monoclinic ZrNbGa$_{4}$ (C2/m, #12), (11-1) slab, sites: 2
functional: RPA, on RPBE's structures
adsorption energy of CO in the random phase approximation: -1.31 eV

LiGaS2 (I-42d)
functional: r2SCAN+rVV10
ΔH$_{f}$: -1.2 eV/atom

AgTiTa6S14 (P63/m)
functional: r²SCAN
net magnetization: 0.0 μ_B/atom

Pd5Cd (C2/m)
functional: r²SCAN
average volume per atom: 16 Å³ per atom

monoclinic Tl$_{2}$WO$_{4}$ (C2/m, #12), (10-1) slab
functional: r2SCAN+rVV10
γ$_{surf}$: 0.3 J m-2

monoclinic Y$_{7}$H$_{2}$O$_{7}$F$_{5}$ (C2/m, #12)
functional: HSE06
calculated lowest direct bandgap: 4.82 eV

CsLuY2Zr2N6 (P-3m1)
functional: PBEsol
calculated band gap E$_{g}$: 0.6 eV

Ce8Pt2ZrO20 (P1)
functional: r2SCAN+U
net magnetization: 0.0 μ_B/atom